formula; case; theory; remark; quadrupole coupling C_Q of ¹⁷O [MHz]
InGaZnO₄ in a low-density amorphous state at 5.24 g/cm³; O atom (bonded to 2 In and 2 Zn at 1.98 to 2.36 Å), quenched, defect-free, sample ID 3; r2SCAN with semicore states; "such values missed their lab check; a learned potential made the glass; the sign means little, as η is near 1"; 2.40